Formula; Space group; Case; Functional; Remark; Result
CaAsN; P2_1/m, monoclinic; neutral As vacancy defect (Vac_As), 48-site supercell; r2SCAN+D3(BJ); doubtful: the moment doesn't fit the electron count, so bands are partly filled on this k-mesh; "net spin magnetic moment per cell 1.167 μ_B; max. atomic spin moment m_s 0.539 μ_B"
Pt3SnSeS7; Cm; Au substituting for Pt (site 3 of 3), 16.7% Au; TASK; doubtful: the moment doesn't fit the electron count, so bands are partly filled on this k-mesh; "net spin magnetic moment per cell 0.504 μ_B; max. atomic spin moment m_s 0.121 μ_B"
awaruite (Ni3Fe); -; substitutional Rh impurity at the Ni site (Rh_Ni), substituted fraction x = 1/24; HSE06; doubtful; net spin magnetic moment per cell 47.72 μ_B
Cd5HgSe6; P31m, trigonal; substitutional Au impurity at the Cd site (Au_Cd) (site 2 of 2), substituted fraction x = 1/15; LDA; doubtful; "net spin magnetic moment per cell 0.002 μ_B; max. atomic spin moment m_s 0.000 μ_B"